{"compound": "a-InGaZnO₄ (6.9 OH/nm²)", "system": "surface O atom (bonded to H and 2 Zn; accepting an H bond from O; 1.8 Å below the surface's top heavy atom; one of 2 alike)", "method": "PBEsol ΔSCF on r2SCAN+rVV10 geometries", "remark": "its lab check passed, but had no case like this; one small patch, and a learned potential made the glass; the surface is metastable, as it has a lower form", "O 1s BE (vs. E_vac, one-point calibration to experiment) [eV]": 536.49, "XPS chemical shift of O 1s from the substrate component [eV]": 1.84}
{"compound": "low-cristobalite SiO₂(101) with surface Si–CH₃ species at an areal density of 4.9 nm⁻²", "system": "surface O atom (bonded to 2 Si, and to Al of the adsorbate; 1.5 Å below the adsorbate-free surface's top heavy atom) beside intact adsorbed AlMe2Cl, surface concentration Γ = 0.61 nm⁻²", "method": "r2SCAN ΔSCF on r2SCAN+rVV10 geometries", "remark": "its lab check passed, but had no case like this", "O 1s binding energy (referenced to the vacuum level of the adsorbate-free surface, calibrated to one measured line) [eV]": 537.86, "XPS chemical shift of O 1s from the substrate component [eV]": 1.03, "initial-state component of the O 1s binding energy shift with respect to the substrate line [eV]": 1.30, "final-state component of the O 1s CLS (referenced to the substrate line) [eV]": -0.27}
{"compound": "hydroxylated m-HfO₂(1̄11) slab with 2.3 singly coordinated and 2.3 bridge-bonded OH groups per nm² of surface", "system": "surface O atom (bonded to 2 H and Hf; donating an H bond to Cl; 0.2 Å above the adsorbate-free surface's top heavy atom) beside intact adsorbed TiCl4, surface concentration Γ = 0.76 nm⁻²", "method": "r2SCAN ΔSCF on r2SCAN+rVV10 geometries", "remark": "its lab check passed, but had no case like this; a bond of the surface opens", "O 1s binding energy (referenced to the vacuum level of the adsorbate-free surface, calibrated to one measured line) [eV]": 539.40, "XPS chemical shift of O 1s from the substrate component [eV]": 4.20, "initial-state component of the O 1s binding energy shift with respect to the substrate line [eV]": 2.19, "final-state component of the O 1s CLS (referenced to the substrate line) [eV]": 2.01}
{"compound": "bare α-Al2O3(0001)", "system": "surface O atom (bonded to 5 Al; 2.2 Å below the adsorbate-free surface's top heavy atom; one of 2 alike) beside intact adsorbed AlEt3, coverage 0.73 per nm²", "method": "HSE06 ΔSCF on r2SCAN+rVV10 geometries", "remark": "its lab check passed, but had no case like this; at best metastable, as a reacted form is lower", "O 1s binding energy (referenced to the vacuum level of the adsorbate-free surface, calibrated to one measured line) [eV]": 535.64, "XPS chemical shift of O 1s from the substrate component [eV]": 0.40}
{"compound": "Mo(110)-(2×1) with 0.5 ML of O in threefold hollow sites", "system": "O atom (in CH3O3S; bonded to S, and to 2 Mo of the surface) of reacted MeSO3H (split into CH3O3S (on Mo) and H (on O)), surface concentration Γ = 0.89 nm⁻²", "method": "RPBE ΔSCF on r2SCAN+rVV10 geometries", "remark": "its lab check passed, but had no case like this; other products may be lower", "EB(O 1s) (EF = 0, calibrated to one experimental line) [eV]": 532.47}
{"compound": "bare W(110)", "system": "O atom (bonded to C, and to 2 W of the surface) of intact adsorbed HCOOH, coverage 0.88 per nm²", "method": "PBEsol ΔSCF on r2SCAN+rVV10 geometries", "remark": "its lab check passed, but had no case like this", "EB(O 1s) (EF = 0, calibrated to one experimental line) [eV]": 531.83}
{"compound": "bare MgO(100)", "system": "surface O atom (bonded to H and 5 Mg; donating an H bond to Cl; 0.1 Å above the adsorbate-free surface's top heavy atom) beside reacted HCl (split into Cl (on Mg) and H (on O)), coverage 0.71 per nm²", "method": "HSE06 ΔSCF on r2SCAN+rVV10 geometries", "remark": "its lab check passed, but had no case like this; other products may be lower", "O 1s binding energy (referenced to the vacuum level of the adsorbate-free surface, calibrated to one measured line) [eV]": 535.84, "XPS chemical shift of O 1s from the substrate component [eV]": 2.14}
{"compound": "bare Cu(111)", "system": "O atom (bonded to H and C, and to Cu of the surface) of intact adsorbed EtOH, coverage 1.14 per nm²", "method": "r2SCAN ΔSCF on r2SCAN+rVV10 geometries", "EB(O 1s) (EF = 0, calibrated to one experimental line) [eV]": 533.09}